{"formula": "Ni adatom on Al(111)", "xc": "transition-state theory on RPBE with r²SCAN+rVV10's prefactor", "remark": "the same calculation in r2SCAN+rVV10 missed its lab check on barriers; only a scale, as the barrier is under 3 kT", "rate per path of hopping in the easiest direction (25 °C) [s⁻¹]": 2.3e+11, "rate per path of hopping in the easiest direction (100 °C) [s⁻¹]": 3.9e+11, "rate per path of hopping in the easiest direction (250 °C) [s⁻¹]": 7e+11, "rate per path of hopping in the easiest direction (400 °C) [s⁻¹]": 9.6e+11}
{"formula": "H-terminated Si(001)-(2×1) apart from the reaction site, with one subsurface Ga atom directly below the reaction site", "case": "reaction SiHCl3(g) → SiHCl2* + Cl* (dissociative adsorption) at the two atoms of one dimer (bare Si and bare Si), A = 2.36 nm² per surface cell", "xc": "rev-vdW-DF2//r²SCAN+rVV10", "remark": "not checked against measurements", "adsorption energy before reaction (negative if bound) [eV]": -0.37, "reaction energy (from the separated reactants to the product) [eV]": -1.71}
{"formula": "elementary step cyclo[C(CH2CH3)CH2CH2CH2CH2]* → cyclo[C(CH2CH3)CH2CH2CH2CH]* + H* on the Ru(10-15) surface", "xc": "harmonic transition-state theory on RPBE//rev-vdW-DF2", "log10 of the forward rate constant in s⁻¹ (200 °C)": 12.9, "log10 of the forward rate constant in s⁻¹ (300 °C)": 13.0, "log10 of the forward rate constant in s⁻¹ (400 °C)": 13.0, "log10 of the backward rate constant in s⁻¹ (300 °C, per site at unit coverages)": 6.4}
{"formula": "(0001) surface of β-Si3N4 terminated by NH2 (6.0 nm⁻²) and NH (6.0 nm⁻²)", "case": "etch step (*N)2(*NH)HfF + HF(g) + H2O(g) → (*N)2HfF2···*NH2 + H2O(g) (HF adding across the Hf-N back bond (to *NH), with H2O as the proton's relay; Hf in place of the reacting Si atom; the site also has a dative bond to *NH), simulation cell of 1.50 nm²", "xc": "r²SCAN+rVV10", "length of the new Hf-F bond in the product [Å]": 2.00, "length of the new N-H bond in the product [Å]": 1.03}
{"formula": "reaction Al(N(CH3)2)(CH3)2* → Al(CH3)2* + N(CH3)2* on Mo(321)", "xc": "harmonic transition-state theory on RPBE//rev-vdW-DF2", "log10 of the forward rate constant in s⁻¹ (200 °C)": 12.7, "log10 of the forward rate constant in s⁻¹ (300 °C)": 12.8, "log10 of the forward rate constant in s⁻¹ (400 °C)": 12.8, "log10 of the backward rate constant in s⁻¹ (300 °C, per site at unit coverages)": 3.6, "log10 of the reaction probability per collision from the gas (300 °C)": 0.0}
{"formula": "a-HfO2/a-In3GaZn2O8 interface with a nearby oxygen vacancy", "case": "within a-HfO2, 3.4 Å beyond interface 1, first shell of 3 Hf", "xc": "HSE06 hybrid DFT", "remark": "one site in one model; the defect moves or rebonds away from this site", "net spin moment (charge state +2) [μB]": 0.00, "shortest distance across the vacancy, Hf-Hf (charge state +2) [Å]": 3.25}
{"formula": "the gas-phase dissociation Re(OH) → Re + OH", "xc": "ωB97M-V//ωB97X-D3(BJ)", "remark": "not checked against measurements; includes a large, rough spin-orbit shift", "bond dissociation energy at 0 K [eV]": 3.54}
{"formula": "cerium-doped Hf0.5Zr0.5O2, orthorhombic, space group Pbcn (No. 60), 6.25% cation-site doping", "case": "in-plane cell vectors of the polar phase's (001) plane scaled by -3% biaxial strain, own orientation of lowest energy, one special quasi-random Hf15Zr15Ce2O64 cell", "xc": "r²SCAN+rVV10", "volume per cation site [Å³]": 36.30, "mean in-plane stress (positive if tensile) [GPa]": -6.7}